DFT results

1. Ba2AgZnSn2 (P-6m2): r2SCAN distance between the nearest silver and tin atoms 2.73 angstrom, distance between the nearest zinc and tin atoms 2.73 angstrom, distance between the nearest barium and silver atoms 3.69 angstrom